Ga2SiSe (space group I-42d), B on Si's site, in the growth that favours it most by r2SCAN with HSE06 band edges => formation energy (charge 0, Fermi level at VBM) 1.50 eV, formation energy (charge -1, Fermi level at VBM) 1.53 eV
skippenite (Bi2TeSe2) (space group R-3m), N on Se's site, in the growth that favours it most by r2SCAN+rVV10 with HSE06 band edges => formation energy (charge +3, Fermi level at VBM) 2.79 eV, formation energy (charge +2, Fermi level at VBM) 3.36 eV, formation energy (charge +1, Fermi level at VBM) 3.46 eV, formation energy (charge -1, Fermi level at VBM) 3.53 eV
SrGeO3 (space group P-1), interstitial Ge, in the growth that favours it most by r2SCAN with HSE06 band edges (remark: further charges may be stable) => formation energy (charge +4, Fermi level at VBM) -6.78 eV, formation energy (charge +3, Fermi level at VBM) -5.02 eV, formation energy (charge +2, Fermi level at VBM) -3.40 eV, formation energy (charge +1, Fermi level at VBM) 0.75 eV, formation energy (charge 0, Fermi level at VBM) 3.60 eV
orthorhombic CuAlSeS (space group No. 24), N incorporated on the S sublattice, in the growth that favours it most by r2SCAN with HSE06 band edges (remark: further charges may be stable) => formation energy (charge 0, Fermi level at VBM) 2.04 eV, formation energy (charge -1, Fermi level at VBM) 2.74 eV